First-principles data

Mg₈NiSc₁₅O₃₂ (space group C2/m) / PBE0 / E_form -3.32 eV per atom
Na₂Au₃Ga₅ (space group Cmc2₁) / DFT (r2SCAN) / E_form -0.30 eV per atom
W₂OsB₂ (space group Pnnm) / DFT (r2SCAN) / E_form -0.27 eV per atom
Cr₂MnFeAl₂ (space group P4mm) / DFT (r2SCAN) / E_form -0.12 eV per atom